When RbMgInF4 [#107] is calculated with SevenNet-l3i5 (machine-learned potential) (remark: without LO-TO splitting), the ω_max(Γ) is 441 cm^-1.

We ran r²SCAN on perovskite KMgF3 [Pm-3m] (+1.12% shear strain between [001] and [110]) and found that its theoretical band-gap energy is 8.34 eV.

We ran DD-RSH-CAM on NaAgCdGeSe4 [#82] (+1% uniaxial strain along [100]) and found that its theoretical minimum direct band gap is 2.326 eV.

When L12 Fe3Ga (+3% shear strain between [001] and [110]) is calculated with r²SCAN, the magnetic moment is 1.81 μB per atom.

When AlGa2 [#227] is calculated with HSE06, the theoretical band-gap energy is 0.00 eV.

We ran r2SCAN+SOC on Sb3Se2 [#166] (-3.6% biaxial strain in the (0001) plane) and found that its electronic DOS in a window of about ±0.2 eV centered on the Fermi energy is 0.548 states/eV per atom and its average in-plane stress (tensile positive) is -2.649 GPa.

We ran r²SCAN on InPO4 [I-4] (remark: doubtful) and found that its mh* (harmonic average over directions) is 4.447 m₀.

When Re2As3P5 [#1] is calculated with HISS, the theoretical band-gap energy is 0.75 eV.